Calculated properties

Ni-doped polar orthorhombic Hf₀.₅Zr₀.₅O₂ (Pca2₁) with Ni on 6.25% of cation sites and charge-compensating vacancies on 3.12% of O sites, zero stress, single Hf₁₅Zr₁₅Ni₂O₆₂ SQS, homogeneous polarization switching via Pbcm, O ions crossing the cation planes | HSE06 on r2SCAN+rVV10 geometries | computed energy band gap (at the transition state): 4.1 eV
bare RuAl(110), Cl atom (in Cl4Mo; bonded to Mo, and to Al of the surface) of reacted MoCl5 (split into Cl4Mo (on Al and Ru) and Cl (on Al and Ru)), coverage 1.00 per nm² | r2SCAN+rVV10 (remark: other products may be lower) | Cl-Mo bond distance: 2.49 Å | Cl–Al bond length to the surface: 2.62 Å | height above the topmost non-hydrogen atom of the adsorbate-free surface: 2.3 Å
single In atom adsorbed on Si(111) with a monolayer of H (one atop each top-layer Si atom), prior to any reaction with the substrate | rev-vdW-DF2 (remark: the same calculation in r2SCAN+rVV10 missed its lab check) | energy released on adsorbing a free atom from vacuum (positive if exothermic): 0.79 eV
a-Ta₂O₅ (4.7 OH/nm²), (ethylcyclopentadienyl)(pyrrolyl)ruthenium adsorbed, 1.27 nm² supercell | rev-vdW-DF2//r2SCAN+rVV10 (remark: not checked against measurements; one patch of a glass that a learned potential made; the slab has a lower form) | E_ads of the molecule (negative = bound): -1.77 eV
N₂H₄* → NH₂NH* + H* on acac-precovered Ru(0001) (2.5 acac/nm²), 1.59 nm² cell, acac: acetylacetonate | RPBE//rev-vdW-DF2 (remark: not checked against measurements) | reaction energy with each species adsorbed separately: -0.57 eV
gas-phase reaction LuOF⁻ → LuF + O⁻ | ωB97M-V//ωB97X-D3(BJ) (remark: not checked against measurements) | ΔE of dissociation at 0 K: 4.96 eV
amorphous MgSiO3, reaction Si-O + NH3 → Si-NH2 + H-O of one molecule with one Si-O bond, at one 1.56 Å bond picked for a low transition state and for a low product, with the attacked Si bonded to 4 O, and the leaving O to 1 Si and 1 Mg at an angle of 135° to the bond | PBE0-D3(BJ) on r2SCAN+rVV10 geometries (remark: not checked against measurements; a learned potential made the glass; other bonds change too; the search is unsure in glasses with a metal) | initial-state energy (molecule next to the bond) referenced to the free gas and the bare glass: -1.20 eV
cubic InP in F4̄3m, interstitial H (Hᵢ), most stable geometry for each charge state | DD-r2SCAN | relaxation volume for q = +1, E_F at the VBM: 13.9 Å^3 | relaxation volume of the defect with charge +1, electron chemical potential at the CBM: 27.9 Å^3 | linear strain dependence of the formation energy under in-plane biaxial tension on (001), defect charge +1, Fermi level pinned at the valence band edge: -56 meV/% | strain derivative of the defect formation energy for uniaxial stress along [110] (tensile strain positive), charge state +1, E_F at the VBM, minimum over defect orientations: -38 meV/% | strain coefficient of the formation energy (tension positive) for uniaxial loading along [110] with free lateral relaxation, most positive over orientations, charge +1, Fermi level at E_V: -18 meV/%
hydroxylated monoclinic ZrO2(-111), with 4.5 bridging OH per nm², surface O atom (bonded to H and 2 Zr; donating an H bond to O; 0.3 Å below the adsorbate-free surface's top heavy atom) beside intact adsorbed HCOOH, coverage 0.75 per nm² | HSE06 ΔSCF on r2SCAN+rVV10 geometries (remark: its lab check passed, but had no case like this; at best metastable, as a reacted form is lower; a bond of the surface opens) | O 1s core-electron binding energy (CEBE) from the adsorbate-free substrate's vacuum level on a scale anchored to one measured line: 535.34 eV | O 1s binding energy shift relative to the substrate peak: 0.71 eV
amorphous SiO2 with 4.1 Si-CH3 per nm², surface Si atom (bonded to 4 O; 2.2 Å below the adsorbate-free surface's top heavy atom) beside reacted hexafluorobutadiene (split into C5H3F5 (with CH3 from the slab, with no bond to the surface) and F (on Si)), coverage 0.69 per nm² | r2SCAN+rVV10 (remark: one small patch, and a learned potential made the glass; other products may be lower) | shortest Si–O bond: 1.60 Å | longest Si–O bond: 1.64 Å
β-Si3N4(0001) with 6.0 NH2 and 6.0 NH per nm², Cl atom (in AlCl2H5HfN3; bonded to Al; accepting 2 H bonds from N) of the adsorbed product of the step Hf-N-H* + AlCl3 → Hf-N-AlCl2* + HCl (earlier: HfCl4 binds at N-H and loses Cl as HCl, then NH3 replaces the grafted group's Cl with NH2, releasing HCl (three times)), coverage 0.67 per nm² | PBEsol ΔSCF on r2SCAN+rVV10 geometries (remark: not checked against measurements; the product may have lower forms) | Cl 2p3/2 core-electron binding energy shift (ΔCEBE) relative to Cl bound to Al in an isolated AlCl₃ molecule: -3.73 eV
reaction of adsorbed PtCl₂(CO)₂ with adsorbed SiI₃ to give adsorbed PtCl(CO)₂ and SiClI₃ on silicon-terminated PtSi(011) (lattice constants b < a < c) | r2SCAN+rVV10//rev-vdW-DF2 (remark: the same calculation in rev-vdW-DF2 missed its lab check; a pose with a barely broken bond is lower; the path may rise further; only an estimate, as no saddle converged; the top lies below the separated reactants or products) | activation barrier with respect to the separately adsorbed reactants: -0.31 eV